With DFT (PBEsol), we obtain for HfTi2VO8 (Immm) a bulk modulus of 228 GPa.
With HSE06+D3, we obtain for H8N2IBr (P4mm) a bulk modulus of 12 GPa.